First-principles data

2D NbOFCl of NbOI₂ type with alternating Cl–F bridge order and metal pairing across Cl, paraelectric phase, fully relaxed
functional: DFT (r2SCAN)
remark: not checked against measurements
energy relative to the polar form: 18.55 meV per 8-atom cell